When a W atom occupying a Mo lattice site (next to 3 Co, 6 Mo and 3 Ru) in MoRu5Co (P3m1) (16.7% W) is calculated with PBEsol, the lattice constant a is 2.690 Å, the lattice constant c is 29.56 Å, the mean distance from the doped site to its 12 nearest neighbours is 2.669 Å and the change in volume per atom is 0.098 %.
We ran r²SCAN on Cd substituting for Ga in Ca2InGaN2 (P4mm) (1 in 4) and found that its lattice constant a is 3.603 Å, its lattice constant c is 7.975 Å, its mean distance from the doped site to its nearest neighbour is 2.096 Å and its change in volume per atom is 1.330 %.